{"formula": "LaRhSb₂", "sg": "C2/m", "case": "neutral lanthanum monovacancy (V(La)), cell size N_atoms = 32", "xc": "DFT-HSE06", "density of states within about 0.4 eV of the Fermi level [states/eV per atom]": 0.538}
{"formula": "Ta₄AlC₃ MAX phase", "case": "substitutional silver impurity at the aluminum site (Ag(Al)), 16.7% Ag substitution", "xc": "DFT-r2SCAN", "density of states within about 0.4 eV of the Fermi level [states/eV per atom]": 0.250}
{"formula": "LaSc₂NO₂", "sg": "P-3m1", "xc": "DFT-r2SCAN", "density of states within about 0.4 eV of the Fermi level [states/eV per atom]": 0.241}
{"formula": "Ca₄SnP", "sg": "P4/mmm", "case": "neutral calcium-on-tin antisite defect (Ca(Sn)), cell size N_atoms = 24", "xc": "rev-vdW-DF2", "density of states within about 0.4 eV of the Fermi level [states/eV per atom]": 0.603}
{"formula": "HfNiAl₅", "sg": "P4/mmm", "case": "substitutional titanium impurity at the hafnium site (Ti(Hf)), 1/4 substitution", "xc": "r2SCAN+rVV10", "density of states within about 0.4 eV of the Fermi level [states/eV per atom]": 0.372}
{"formula": "Ta₄AlRh₁₁", "sg": "I4/mmm", "xc": "DFT-r2SCAN", "density of states within about 0.4 eV of the Fermi level [states/eV per atom]": 0.485}
{"formula": "MnBiO₄", "sg": "Cmmm", "case": "substitutional magnesium impurity at the manganese site (Mg(Mn)), 1/4 substitution", "xc": "DFT-HSE06", "density of states within about 0.4 eV of the Fermi level [states/eV per atom]": 0.080, "spin polarisation near the Fermi level [%]": 14.59, "net spin moment of the cell [μB]": 10.36, "largest spin moment on one atom [μB]": 3.599}
{"formula": "La₂Au₃", "sg": "I4/mmm", "case": "substitutional platinum impurity at the gold site (Pt(Au)) (next to 6 Au and 8 La), 1/15 substitution", "xc": "DFT-HSE06", "density of states within about 0.4 eV of the Fermi level [states/eV per atom]": 0.476}
{"formula": "SrCa₂YSe₄", "sg": "P2/m", "case": "neutral strontium monovacancy (V(Sr)), cell size N_atoms = 32", "xc": "vdW-DF-cx", "density of states within about 0.4 eV of the Fermi level [states/eV per atom]": 0.210}
{"formula": "Sc₂SbSe", "sg": "Pnma", "xc": "DFT-r2SCAN", "density of states within about 0.4 eV of the Fermi level [states/eV per atom]": 0.491}
{"formula": "V₄Pt₅Pd", "sg": "P4/mmm", "case": "substitutional iridium impurity at the platinum site (Ir(Pt)) (site 3 of 3), 20% Ir substitution", "xc": "WC", "density of states within about 0.4 eV of the Fermi level [states/eV per atom]": 0.872}
{"formula": "Zr₂InC", "sg": "R-3m", "xc": "mTASK", "density of states within about 0.4 eV of the Fermi level [states/eV per atom]": 0.271}
{"formula": "Y₂PTe", "sg": "R3m", "case": "substitutional sulfur impurity at the phosphorus site (S(P)), 25% S substitution", "xc": "DFT (LDA)", "density of states within about 0.4 eV of the Fermi level [states/eV per atom]": 0.427}
{"formula": "Mg₈Au₂Cu₄AlGa", "sg": "P2/m", "xc": "DFT-HSE06", "density of states within about 0.4 eV of the Fermi level [states/eV per atom]": 0.252}
{"formula": "Y₇Pt₂Se₂", "sg": "Imm2", "case": "neutral platinum monovacancy (V(Pt)), cell size N_atoms = 33", "xc": "OFR2", "density of states within about 0.4 eV of the Fermi level [states/eV per atom]": 0.880}
{"formula": "SnSi₃CGe₃", "sg": "R3m", "xc": "DFT-r2SCAN", "density of states within about 0.4 eV of the Fermi level [states/eV per atom]": 0.034}
{"formula": "HfZrAuAg", "sg": "P4mm", "case": "neutral hafnium monovacancy (V(Hf)), cell size N_atoms = 32", "xc": "DFT-r2SCAN", "density of states within about 0.4 eV of the Fermi level [states/eV per atom]": 0.562}
{"formula": "Ni₈AgCu₄Sn₃", "sg": "Pmmm", "case": "substitutional indium impurity at the tin site (In(Sn)) (site 1 of 2), 1/6 substitution", "xc": "DFT-r2SCAN", "density of states within about 0.4 eV of the Fermi level [states/eV per atom]": 0.458}
{"formula": "Mn₄FeGe₃", "sg": "P-31m", "case": "neutral iron-on-germanium antisite defect (Fe(Ge)), cell size N_atoms = 32", "xc": "DFT-r2SCAN", "density of states within about 0.4 eV of the Fermi level [states/eV per atom]": 0.428, "spin polarisation near the Fermi level [%]": -21.52, "net spin moment of the cell [μB]": 63.64, "largest spin moment on one atom [μB]": 3.715}
{"formula": "α-Ti", "sg": "P6₃/mmc", "case": "substitutional aluminum (Al(Ti)), 1/36 substitution", "xc": "DFT-HSE06", "density of states within about 0.4 eV of the Fermi level [states/eV per atom]": 0.665}
{"formula": "MgLaPdSi₂", "sg": "I-4m2", "case": "substitutional arsenic impurity at the silicon site (As(Si)), 1/10 substitution", "xc": "DFT-PBEsol", "density of states within about 0.4 eV of the Fermi level [states/eV per atom]": 0.260}
{"formula": "FeGe2", "sg": "I4/mcm", "case": "Cr substituting for Fe, 1 in 8", "xc": "MGGAC", "density of states within about 0.4 eV of the Fermi level [states/eV per atom]": 0.368, "spin polarisation near the Fermi level [%]": -5.41, "largest spin moment on one atom [μB]": 2.052}
{"formula": "La₅Sn₂O₁₂", "sg": "C2/m", "xc": "DFT-HSE06", "density of states within about 0.4 eV of the Fermi level [states/eV per atom]": 0.699}
{"formula": "Pd₆InSb", "sg": "P-6m2", "case": "neutral palladium monovacancy (V(Pd)) (site 1 of 2), cell size N_atoms = 24", "xc": "BLYP", "density of states within about 0.4 eV of the Fermi level [states/eV per atom]": 0.436}
{"formula": "CaCo₂SiP", "sg": "I4mm", "case": "substitutional rhodium impurity at the cobalt site (Rh(Co)), 1/10 substitution", "xc": "optPBE-vdW", "density of states within about 0.4 eV of the Fermi level [states/eV per atom]": 0.619}
{"formula": "TiW₂NbO₈", "sg": "Pmm2", "case": "substitutional scandium impurity at the tungsten site (Sc(W)) (site 2 of 2), 1/4 substitution", "xc": "DFT-HSE06", "density of states within about 0.4 eV of the Fermi level [states/eV per atom]": 0.210}
{"formula": "La3RhAl3Ge2", "sg": "P31m", "case": "neutral Ge vacancy, 27-atom cell", "xc": "DFT-PBEsol", "density of states within about 0.4 eV of the Fermi level [states/eV per atom]": 0.555}
{"formula": "TiNbO₄", "sg": "Pmma", "xc": "optB88-vdW", "density of states within about 0.4 eV of the Fermi level [states/eV per atom]": 0.495, "spin polarisation near the Fermi level [%]": 28.63, "largest spin moment on one atom [μB]": 0.358}
{"formula": "Ca₃Au₉Sn₂", "sg": "C2/m", "case": "neutral gold-on-tin antisite defect (Au(Sn)), cell size N_atoms = 28", "xc": "DFT-r2SCAN", "density of states within about 0.4 eV of the Fermi level [states/eV per atom]": 0.333}
{"formula": "RbEuS₂", "sg": "R-3m", "case": "substitutional antimony impurity at the sulfur site (Sb(S)), 1/14 substitution", "xc": "DFT-r2SCAN", "density of states within about 0.4 eV of the Fermi level [states/eV per atom]": 0.946, "spin polarisation near the Fermi level [%]": 99.87, "net spin moment of the cell [μB]": 47, "largest spin moment on one atom [μB]": 6.649}
{"formula": "Mg₂Rh₄SnGe", "sg": "P4/mmm", "case": "neutral interstitial carbon atom (Cᵢ), cell size N_atoms = 32", "xc": "DFT-HSE06", "density of states within about 0.4 eV of the Fermi level [states/eV per atom]": 0.372}
{"formula": "SnWMoSe₃S₃", "sg": "Cm", "xc": "DFT (LDA)", "density of states within about 0.4 eV of the Fermi level [states/eV per atom]": 0.243}